DFT results

formula; system; method; remark; transition level above valence band of monolayer MoS2 (+4/+2) [eV]
V_O + 2H defect close to the a-Al2O3/1L-MoS2 interface; within non-crystalline Al2O3, 1.5 Å from interface no. 1; HSE06+D3(BJ); "one site in one model; the passivant doesn't stay bonded at the defect; includes a wider rearrangement of the stack; an unsure charge correction; this method missed its lab check"; 1.75